Calculated properties

formula  case  functional  remark  quadrupole coupling eQVzz/h of ²⁵Mg [MHz]  net spin on the atom (in its Voronoi cell) [electrons]
magnesia  F$_\text{O}$-Ga$_\text{Mg}$, charge +1, spin 1/2, about C4v symmetry, nucleus: Mg with 6 O at 2.07 to 2.11 Å, 4.24 Å from the atom with the most spin, mean of 4 alike  r²SCAN on HSE06 geometries  this charge is never the stable one  -0.73  0.008